formula	case	method	remark	Bi 4f binding energy minus that of bismuth substituting for silicon in charge state +1 [eV]
silicon-I	(Bi_Si–Al_Si) defect complex, charge 0, atom: Bi with 3 Si at 2.61 Å and 1 Al at 2.66 Å, part of the defect	PBEsol ΔSCF on r2SCAN geometries	such values missed their lab check, which had only other elements; one k-point can split like atoms by about 0.3 eV; the frozen core may make Bi's shifts too large	-0.56